Hg<sub>3</sub>BeTeS<sub>3</sub> (R3m)
functional: optB88-vdW
ΔE<sub>f</sub>: -0.33 eV atom⁻¹

H<sub>4</sub>NiO<sub>2</sub>Br<sub>2</sub> (C2/m)
functional: GGA-PBEsol
ΔE<sub>f</sub>: -0.86 eV atom⁻¹

ZnMoO<sub>4</sub> (zinc molybdate) (P2<sub>1</sub>/c)
functional: r²SCAN
ΔE<sub>f</sub>: -1.94 eV atom⁻¹
experimental value: ZnMoO4 (P-1): formation enthalpy = -1139.7 kJ/mol

MoNbTaP<sub>3</sub> (Cm)
functional: r²SCAN
ΔE<sub>f</sub>: -0.93 eV atom⁻¹

CaO3 (Aea2)
functional: SevenNet-0 (machine-learned potential)
ΔE<sub>f</sub>: -1.44 eV atom⁻¹

Y<sub>4</sub>MgCaO<sub>8</sub> (Amm2)
functional: GGA-PBEsol
ΔE<sub>f</sub>: -3.28 eV atom⁻¹

MgZnCs<sub>2</sub>I<sub>2</sub>Br<sub>4</sub> (I4/mmm)
functional: PBEsol+D3
remark: doubtful: it includes the strain energy of another functional's geometry
ΔE<sub>f</sub>: -1.73 eV atom⁻¹

LuAlSi (Cmcm)
functional: HSE
remark: doubtful: it includes the strain energy of another functional's geometry
ΔE<sub>f</sub>: -0.63 eV atom⁻¹